DFT results

## diamond cubic silicon, interstitial Ru atom, charge 0, spin 1, about Td symmetry, nucleus: Si with 4 Si at 2.35 to 2.36 Å, 4.52 Å from the atom with the most spin, mean of 12 alike
PBEsol on HSE06 geometries results
net spin within the atom's Voronoi cell: 0.016 electrons